Simulation summary

With HISS, we obtain for the (100) surface of MoPt4 (space group I4/m, #87) (6.2 Å thick film) a density of states within about 0.2 eV of the Fermi energy of 0.646 states/eV per atom.